Calculated properties

- monoclinic In4AlAs5 in Cm: r2SCAN lattice constant a 14.11 Å, b-axis lattice constant 4.256 Å, c-axis lattice parameter 10.42 Å